First-principles data

formula; system; method; remark; transition-state energy relative to the separately adsorbed reactants [eV]
NH3* + F* → NH2* + HF* on Al-terminated Ni2Al3(10-11); -; r2SCAN+rVV10//rev-vdW-DF2; "the same calculation in rev-vdW-DF2 missed its lab check; a lower minimum lies just before the saddle"; 1.57
the reaction Ru(Me-amd)2* + O* → Ru(CH3NC(CH3)NCH2)(Me-amd)* + OH* on Ru(10-15); Me-amd: N,N'-dimethylacetamidinate; optB88-vdW//rev-vdW-DF2; "the same calculation in rev-vdW-DF2 missed its lab check; the barrier may be far too high, as the path may not begin at the reactant's lowest pose"; 1.79